the Y₃ZnGa₂ (10-10) surface in No. 164 (12.9 Å thick film) was studied in DFT (r2SCAN), where its mean distance to the nearest neighbour equals 2.987 Å, its distance between the film's outermost nuclei equals 11.52 Å and its shortest distance between two atoms equals 2.929 Å.

Ba₂SnBiO₆ in No. 225 was studied in DFT (r2SCAN), where its lattice constant a equals 8.510 Å.

Within r2SCAN-L, majindeite (Mg₂Mo₃O₈) (remark: doubtful: the cell's symmetry or starting geometry may have kept it from a lower structure) is found to have a density of states within about 0.4 eV of the Fermi level of 0.056 states/eV per atom.

the Y₂BiSbO₈ (010) surface in No. 65 (7.2 Å thick film) was studied in hybrid DFT (HSE06), where its ionization potential equals 8.4 eV.

A neutral Al-on-Cr antisite in CrPt2Al in P4/mmm (32-atom cell, from the pure elements) was studied in r2SCAN+rVV10, where its formation energy equals -1.4 eV.

Within N12, Pd₄Ag in No. 71 is found to have a calculated band gap of 0.0 eV.

SrPtIn₄ in No. 11 was studied in hybrid DFT (HSE06), where its density of states within about 0.4 eV of the Fermi level equals 0.313 states/eV per atom.

Within HSEsol+SOC, the NbPt₃Al₂ (101) surface in No. 123 (10.9 Å thick film) is found to have a density of states within about 0.2 eV of the Fermi level of 0.346 states/eV per atom.